crystal & symmetry & theory & Voigt–Reuss–Hill shear modulus [GPa] & E$_{VRH}$ [GPa] & C$_{11}$ [GPa] & C$_{12}$ [GPa] & C$_{13}$ [GPa] & C$_{33}$ [GPa] \\
\hline
BaAu$_{2}$P$_{2}$ & I4/mmm & PET-OMAD-S (machine-learned potential) & 28.18 & 76.23 & 114.1 & 63.50 & 72.53 & 135.8 \\